Calculated properties

| Compound | Symmetry | System | Functional | Remark | Result |
|---|---|---|---|---|---|
| AuAg$_{2}$Sn$_{4}$ | #12 | - | r2SCAN meta-GGA | - | formation energy from the elements 0.02 eV/atom |
| Sr$_{3}$CaRh$_{2}$Ag$_{2}$N$_{2}$ | #69 | - | DFT (PBEsol) | - | N(E) within ~0.4 eV of E$_{F}$ 0.387 states/eV per atom; G$_{Hill}$ 37.99 GPa; Young's modulus (Voigt–Reuss–Hill average) 97.23 GPa; highest Γ-point phonon frequency of the simulation cell 813.7 cm⁻¹; energy of mixing ΔE$_{mix}$ (reference states: Ca$_{2}$RhAgN and Sr$_{2}$RhAgN, both in space group P4/mmm) 10.47 meV/atom; Poisson's ratio (Voigt–Reuss–Hill average) 0.280 |
| KAt | Fm-3m | neutral H interstitial, 32-atom cell | r2SCAN meta-GGA | - | total magnetization of the cell 1 μ_B |
| Mo$_{5}$S$_{3}$Se$_{7}$ | #8 | - | rVV10 | - | formation energy from the elements -0.71 eV/atom |
| Ti$_{2}$Zn$_{5}$Sn | #55 | - | HSE06 hybrid DFT | - | N(E) within ~0.4 eV of E$_{F}$ 0.336 states/eV per atom |
| Ba$_{2}$Ga$_{3}$Si | #69 | In replacing Si (InSi), 1 out of 4 | vdW-DF3-opt1 | doubtful: it includes the strain energy of another functional's geometry | substitutional energy 0.35 eV |
| CaZnO$_{2}$ (10-10) | #152 | 15.7 Å thick layer | r2SCAN meta-GGA | - | electron affinity χ 2.08 eV |
| In$_{2}$GaPAs$_{2}$ | #156 | neutral antisite Ga on the In sublattice (GaIn) (site 1 of 4), 48-site supercell, all Δμ = 0 relative to the elemental phases | DFT (PBEsol) | - | E$_{form}$ -0.28 eV |